DFT results

Within DFT (PBE), a neutral scandium-on-gallium antisite in GaSc$_3$C (Pm$\bar{3}$m) (35-atom host supercell) is found to have a N(E) within ~0.4 eV of E$_F$ of 0.583 states/eV per atom.

Within DFT (PBE), Cd substituting for Ga in A15 Nb3Ga (Pm-3n) (25% Cd) is found to have a N(E) within ~0.4 eV of E$_F$ of 1.192 states/eV per atom.